| formula | symmetry | system | theory | remark | intrinsic resistivity at 300 K [micro-ohm cm] | expt. |
|---|---|---|---|---|---|---|
| Zr2Cd | I4/mmm, #139 | - | DFT (r2SCAN) | - | 41.4 | - |
| delta-HfN | - | +1.8% shear strain between [110] and [001] | DFT (PBEsol) | - | 11.1 | unstrained HfN (cubic, Fm-3m): resistivity = 33 μΩ cm (298 K) |
| Sc2SnC | R-3m | - | DFT (r2SCAN) | - | 30.9 | - |
| Sr2CuAg | P4/mmm, #123 | - | DFT (PBEsol) | - | 16.5 | - |
| LaIrNi | P-6m2 | - | DFT (r2SCAN) | doubtful | 43.6 | - |
| SrPtGe2 | R-3m | - | DFT (r2SCAN) | - | 27.1 | - |
| TiTaCN | R-3m, #166 | - | DFT (r2SCAN) | - | 26.1 | - |
| WVC2 | Amm2, #38 | - | DFT (r2SCAN) | - | 69.6 | - |
| TaInS2 | P-6m2 | -1.2% uniaxial strain along [0001] | DFT (r2SCAN) | - | 49.0 | - |
| SrCo2GeP | I4mm, #107 | - | DFT (PBEsol) | - | 26.7 | - |
| ScZrSnN | P-6m2, #187 | - | DFT (PBEsol) | - | 23.5 | - |
| Sr2PtP | Amm2, #38 | - | DFT (PBEsol) | - | 70.2 | - |
| La2Cu2GeSi | P4mm | - | DFT (r2SCAN) | - | 66.8 | - |
| ScTiIr | P-62m, #189 | - | DFT (r2SCAN) | doubtful | 184.3 | - |
| TiNbAl2 | P4/mmm, #123 | - | DFT (r2SCAN) | - | 18.4 | - |
| Ta2WMo2 | I4mm | - | DFT (PBEsol) | - | 5.1 | - |